{"formula": "ordered Sn0.5Si0.5O2(100) surface", "sg": "Pmn21", "case": "film thickness 7.5 Å", "xc": "PBE+D3(BJ)", "remark": "doubtful: the cell's symmetry or starting geometry may have kept it from a lower structure", "VBM depth below vacuum [eV]": 6.45}
{"formula": "tetradymite-type Sb2SeTe2", "case": "atomically thin sheet, 1 layer thick", "xc": "HSE06", "VBM depth below vacuum [eV]": 5.12}
{"formula": "NiAs-type magnesium telluride(10-10) surface", "case": "film thickness 7.2 Å", "xc": "PBE+D4", "VBM depth below vacuum [eV]": 5.58}
{"formula": "YAlO3", "sg": "R-3c", "case": "(11-20) surface, 8.0 Å film", "xc": "WC", "VBM depth below vacuum [eV]": 6.34}